Computed values

LiBeGe (space group P4/nmm) by DFT-r2SCAN -> ρ(300 K) 26.5 micro-ohm cm
Li₅Zn₄ (space group P-3m1) by linear response in PBEsol -> electron-phonon coupling constant 0.45
Tb₃As₂S (space group Immm) by DFT-r2SCAN -> shear modulus 60 GPa, elastic modulus 147 GPa
Ge₂SiO₆ (space group C2) by DFT-r2SCAN -> net magnetic moment μ 0.00 μ_B/atom
Ac₃Cu₂Se₂ (space group R-3m) by DFT-r2SCAN -> net magnetic moment μ 0.00 μ_B/atom
Pr₂MgPd₄Ag₂ (space group C2/m) by DFT-r2SCAN -> volumetric mass density 8.85 g/cm³, E_hull (compound itself excluded from the hull) 88 meV atom⁻¹, total DOS at the Fermi energy 0.42 per eV per atom
GdWH₈ (space group I4mm) by DFT-r2SCAN -> maximum on-site magnetic moment 6.95 Bohr magnetons, magnetic polarization J 1.08 T, energy change from FM to the most stable non-FM ordering 4.5 meV per magnetic atom
TlVO₂F₂ (space group Ama2) by DFT-r2SCAN -> ΔH_f -2.47 eV atom⁻¹